2H-AlN, $\mathrm{Sc_{Al}}$–$\mathrm{H_{i}}$ complex, μ$_{tot}$(q = 0) = 1 μB, μ$_{tot}$(q = -1) = 0 μB by DD-r2SCAN (remark: one charge is never the lowest (negative U); such values missed their lab check) → relaxation energy (charge 0, from the geometry of charge -1) 1.12 eV, Huang Rhys factor (charge 0, from the geometry of charge -1) 17, effective phonon energy (charge 0, along the 0/-1 configuration coordinate) 61 meV, relaxation energy (charge -1, from the geometry of charge 0) 1.42 eV, Huang Rhys factor (charge -1, from the geometry of charge 0) 19, effective phonon energy (charge -1, along the 0/-1 configuration coordinate) 70 meV
monoclinic HfO$_{2}$, $\mathrm{S_{O}}$–$\mathrm{H_{i}}$ complex, at the O site with 3 Hf neighbors (average distance 2.08 Å), spin moment 0 μB in the +1 charge state and 1 μB in the 0 charge state by DD-r2SCAN (remark: one charge is never the lowest (negative U); from an extrapolated curve; such values missed their lab check) → relaxation energy (charge 0, from the geometry of charge +1) 0.86 eV, Huang Rhys factor (charge 0, from the geometry of charge +1) 24
alpha-quartz SiO$_{2}$ (P3$_{2}$21), $\mathrm{F_{O}}$–$\mathrm{Vac_{O}}$ complex, spin-polarized, total moment 1 μB at charge state 0 and 0 μB at charge state -1, not the lowest-energy structure but a metastable one at charge state 0 by r²SCAN (remark: it has rearranged away from the named sites; such values missed their lab check) → relaxation energy (charge 0, from the geometry of charge -1) 2.26 eV, relaxation energy (charge -1, from the geometry of charge 0) 3.24 eV
diamond cubic Si (Fd$\bar{3}$m), $\mathrm{Ba_{Si}}$ center by r2SCAN with HSE06 band edges (remark: not converged with the cell's size; unreliable, as a larger cell changes the relaxation energy greatly) → relaxation energy (electron capture at charge +1) 0.13 eV